{"compound": "SnMnF6", "space_group": "P-1", "method": "DFT-PBEsol", "lattice constant a [angstrom]": 5.507, "lattice parameter b [angstrom]": 5.510, "c [angstrom]": 5.671, "crystal density [g cm⁻³]": 3.869, "mean nearest-neighbour distance [angstrom]": 2.001, "measured": "SnMnF6 (LiSbF6 type, R-3): density = 3.98 g/cm³ (pycnometry)"}
{"compound": "wurtzite zinc(II) selenide", "system": "-3% uniaxial strain along [11-20]", "method": "DFT-HSE06", "lattice constant a [angstrom]": 4.032, "c [angstrom]": 6.639, "crystal density [g cm⁻³]": 5.242, "mean nearest-neighbour distance [angstrom]": 2.451, "shortest Se nearest-neighbour distance [angstrom]": 2.451, "maximum distance from Se to its first-shell neighbors [angstrom]": 2.469, "measured": "unstrained ZnSe (wurtzite, P63mc): a = 3.996, c = 6.55 Å, density = 5.266 g/cm³"}